The removal of one surface atom as ZrF4(g) on hydroxylated (001)-oriented monoclinic ZrO₂ with 7.5 bridging OH nm⁻², plus 3.7 adsorbed HF nm⁻² (surface area of 1.07 nm² per cell) was studied in RPBE//r²SCAN+rVV10 (remark: not checked against measurements; an upper bound), where its lowest removal energy found among the sites, with any ligands supplied by the surface equals 2.64 eV.
A pair made of Al-site Hf and Al-site Ge in 2H-aluminium nitride (charge +1, spin 1/2, about C1 symmetry, nucleus: N with 3 Al at 1.89 to 1.92 Å and 1 Ge at 1.91 Å, 1.91 Å from the atom with the most spin) was studied in r²SCAN on HSE06 geometries (remark: this charge is never the stable one), where its CQ(¹⁴N) equals 1.77 MHz and its spin density integrated over the atom's Voronoi cell equals 0.107 electrons.
Within a mean-field microkinetic model on rev-vdW-DF2 (worse than guessing on published processes), thermally driven ALD of TiSi₂ on the silicon-terminated (021) plane of its C49 polymorph (cell edges b > c > a), dosing Ti(CH₃)Cl₃ and then SiH₃Cl (doses: 10 Pa for 2 s then 100 Pa for 10 s, with 5 s purges) (remark: this model missed its lab check; the model has no sink for the precursor's carbon, so any that stays limits growth; no growth of TiSi2, with solid C favoured; that may be false, as this functional puts deposition too far uphill) is found to have a net GPC (Si, 100 °C) of 0.00 atoms/nm² and a net GPC (Ti, 100 °C) of 0.00 atoms/nm².
Within hybrid DFT (HSE06), a pair made of an interstitial H atom and substitutional Sn in carbon in #227 (most favourable atomic arrangement for each defect charge) (remark: the pair may not be bound) is found to have a trace of the relaxation volume tensor for q = -1, EF at the VBM of 21.5 Å^3, a relaxation volume at charge -1, Fermi level at the bottom of the conduction band of 20.7 Å^3, a minimum dE_f/dε over defect orientations for biaxial tensile strain in the (001) plane, q = -1, EF at the VBM of -1219 meV/%, a largest (most positive) strain derivative of the formation energy among defect orientations, (001) biaxial tension, charge state -1, Fermi level at the valence band maximum of -899 meV/%, a lowest slope of formation energy vs. tensile strain among defect orientations, uniaxial stress along [110], charge -1, Fermi level at the valence band maximum of -742 meV/% and a maximum strain derivative of the defect formation energy over orientations, uniaxial tension along [110], charge state -1, Fermi level at the VBM of -427 meV/%.
Within r²SCAN with half a core hole, an O atom (neighbours In at 2.09 Å (which has 5 O), In at 2.09 Å (5 O), Zn at 2.17 Å (5 O), In at 2.39 Å (7 O)) in amorphous 3:2:1 indium-gallium-zinc oxide (no defects, quench #6, broadening = 1 eV, energy calibrated to expt. ZnO peak) (remark: such values missed their lab check; a learned potential made the glass) is found to have a leading-edge position of the O K-edge XAS at σ_abs = 0.25 Mb of 531.39 eV, an O K-edge XAS centroid (528–548 eV) of 538.56 eV, an O K-edge NEXAFS peak position (1st of 5) of 533.1 eV, a photon energy of O K-edge absorption peak 2 of 5 of 535.6 eV, an energy position of peak 3 of 5 in the O K-edge absorption spectrum of 539.7 eV and an O K-edge XANES peak energy (peak 4 of 5) of 541.8 eV.
an extra Li atom in amorphous HfAl2O5 (charge +1, mean over cells) was studied in DFT (r2SCAN) (remark: not checked against measurements; a learned potential made the glass), where its migration energy barrier to a distance of 10 Å, referenced to the lowest site equals 1.85 eV.
Within binary-encounter-Bethe (BEB) theory on G0W0 levels//ωB97X-D3(BJ), gaseous TaCl2Br (name: bromodichlorotantalum) (remark: not checked against measurements; a ground state's spin is unsure) is found to have a total ionisation cross section σ_ion for 8 eV electrons of 0.0526 Å², a total ionisation cross section σ_ion for 10 eV electrons of 0.405 Å², a total ionisation cross section σ_ion for 12 eV electrons of 1.00 Å², a total ionisation cross section σ_ion for 15 eV electrons of 3.41 Å², a total ionisation cross section σ_ion for 20 eV electrons of 7.55 Å² and a total ionisation cross section σ_ion for 30 eV electrons of 12.5 Å².
Within optB88-vdW on rev-vdW-DF2 geometries, an ordered monolayer of the sulfonic acid C6H6O3S (R-SO3H → RSO3* + H*, R = phenyl, H* on a surface anion) on clean rutile SnO₂(110) (4.66 molecules/nm², 2 per cell) (remark: this kind of calculation missed its lab check; sensitive to the slab's thickness; such changes were mostly too negative; not every molecule is bonded to the surface) is found to have a ΔΦ (vacuum level shift, no band bending) of -2.01 eV.